HSE06 ΔSCF on r2SCAN+rVV10 geometries predicts that a C atom (in C16H41N4Nb; bonded to 2 H, N and C; C-N 1.50 Å, C-C 1.51 Å) of reacted Nb(NtBu)(NEt2)3 (turned into C16H41N4Nb (with H2 from the slab, on O)) on α-cristobalite SiO2(101) with 4.9 single silanols per nm² (coverage 0.61 per nm²) (remark: its lab check passed, but had no case like this; other products may be lower) has a binding energy E_b of the carbon 1s level with respect to the vacuum level of the surface without adsorbates (calibrated to one measured line) of 290.91 eV.